First-principles data

LDA gives the neutral Va_Mo defect in A15 trimolybdenum silicide (32-atom cell) an average displacement of first-nearest-neighbor atoms away from the defect site of -0.041 Å and a largest displacement of a host atom of 0.139 Å.
r²SCAN+rVV10 predicts that a (100)-oriented surface of orthorhombic ordered W₀.₅Mo₀.₅N in Imm2, #44 (4.3 Å film) has an E_vac − EF of 4.33 eV.
PBE predicts that triclinic ordered Ti₀.₅Zr₀.₅Sn₀.₅Si₀.₅O₄ in P1̄, #2 has a ΔEf of -2.57 eV per atom.
PBEsol predicts that ferroelectric LiNbO3 in R3c has a unit-cell parameter a of 5.134 Å and a c of 13.82 Å. As measured, LiNbO3 (R3c) has a = 5.15, c = 13.867 Å (298 K).
LDA predicts that the neutral Va_N defect (site 3 of 8) in monoclinic GeSi₂N₄ in Pm, #6 (28-atom cell) has a calculated largest energy gap near the Fermi level of 1.219 eV and a calculated ε(lowest unoccupied) − ε(highest occupied) of 0.000 eV.
EAM (force field) predicts that a (001)-oriented surface of cubic molybdenum in Im3̄m, #229 (7.8 Å film) has a surface energy per unit area of 2.47 J/m². Experimentally, Mo (Im-3m) has a mean surface energy of 1.96 J/m² (at melting point).
PBE0 predicts that a neutral As-on-P antisite (site 2 of 5) in Ta2Nb4AsP5 in Cm (36-atom cell) (remark: doubtful) has a calculated largest energy gap near the Fermi level of 0.777 eV and a calculated ε(lowest unoccupied) − ε(highest occupied) of 0.777 eV.
PBEsol gives Zr substituting for Ti (next to 6 N) in Ti2CN in Pmmm (4.17% Zr) a unit-cell parameter a of 3.021 Å, a unit cell dimension b of 4.259 Å, a c of 9.058 Å, a mean distance between the dopant and its 6 nearest neighbours of 2.179 Å and a lattice volume change on a per-atom basis of 1.243 %.